Computed values

Cs2PdF4 [C2/m]; r2SCAN; E_form: -2.37 eV/atom